rock salt PbSe, Si_Pb center by HSE06 => nearest-neighbour Si–Se distance, charge state +2 2.28 angstrom, Si off-site displacement, q = +2 0.83 angstrom, nearest-neighbour Si–Se distance, charge state 0 2.49 angstrom, Si off-site displacement, q = 0 0.38 angstrom